Computed values

Formula, Space group, Case, Method, Remark, Result
Ag2HgSnSe2S2, C2, -, "the study of doping limits (r²SCAN+rVV10, against HSE06's band edges)", -, n-type doping limit below the conduction-band bottom -0.037 eV; p-type doping limit above the valence-band top 0.29 eV
Ta3Os2, I4/mmm, -, DFT-r2SCAN, -, density 18.66 g/cm³; energy above competing phases 77 meV/atom; cohesive energy 8.33 eV/atom; states at Fermi level 0.70 per eV per atom
Ga4Al2O9(0001) surface, P-3c1, -, DFT-r2SCAN, -, adsorption energy of whole H2 in r2SCAN -0.12 eV
ZrSi2O6, C2/c, -, DFT-HSE06, -, calculated least direct gap 6.88 eV; calculated band gap with spin-orbit coupling 6.79 eV
ScSb3Te6, P2_1/m, neutral Sb monovacancy (V_Sb), r²SCAN+rVV10, -, change of the net moment by a vacancy 0.00 μB
Cs24Cr7O24(AsO4), P1, -, DFT-HSE06, the magnetic order is undecided, largest atomic moment 2.10 μB; magnetisation 0.02 T; lead of parallel spins over the best other order -28 meV per magnetic atom
TiGe11N16(101) surface, Pm, -, DFT-r2SCAN, -, surface energy 2.10 J/m²
GeIrO4, Cmmm, -, DFT-r2SCAN, the magnetic order is undecided, net magnetic moment 0.00 μB per atom
BaNi, R-3m, -, r²SCAN+rVV10, -, formation energy 0.04 eV per atom
B20 RhSi(110) surface, -, -, DFT-r2SCAN, -, surface energy 1.63 J/m²
Cu3SiO4, I-42m, -, r²SCAN+U+rVV10, -, density 5.36 g/cm³; energy above competing phases 96 meV/atom
Ba24Sr7PrO32, R3m, -, DFT-r2SCAN, -, bulk modulus 75 GPa
Zn16CrW7O32, C2, -, r²SCAN+U, the magnetic order is undecided, net magnetic moment 0.01 μB per atom
PtCu3, C2/m, -, DFT-r2SCAN, -, net magnetic moment 0.00 μB per atom
MnCuAs, Pnma, B interstitial (B_i), DFT-r2SCAN, -, volume that one added B atom takes up 21.2 Å³; change of the cell's net moment with one B atom added 0.79 μB
Sc11Ni4Cu9, P4/mmm, -, r²SCAN+rVV10, -, shear modulus 44 GPa; Young's modulus 118 GPa
Sc18Mo2O30(SO6), P-3, (0001) surface plane, DFT-r2SCAN, -, surface energy 0.79 J/m²
fergusonite TbNbO4, -, -, DFT-HSE06, 4f levels left out, calculated least direct gap 5.38 eV; calculated band gap with spin-orbit coupling 5.21 eV
Na2ReO3(10-12) surface, P6_3/mcm, -, DFT-r2SCAN, -, surface energy 0.58 J/m²
Al2SbP, I-42d, -, DFT-r2SCAN, no self-trapped carrier was found, hole self-trapping energy 0.00 eV
LaAgAl2(111) surface, Cmcm, -, DFT-r2SCAN, -, surface energy 1.11 J/m²
YAM (Y4Al2O9), -, -, DFT-HSE06, -, calculated band gap 6.03 eV
Tl4P2O7, P-3m1, -, DFT-HSE06, -, calculated least direct gap 3.85 eV
Sc12Ni6In, Im-3, -, DFT-r2SCAN, -, elongation of the equilibrium shape 1; flatness of the equilibrium shape 1; mean surface energy of the equilibrium shape 1.42 J/m²; formation energy of a 5 nm particle -0.172 eV per atom; sphericity of the equilibrium shape 0.98; share of the equilibrium shape on {100} 21.1 %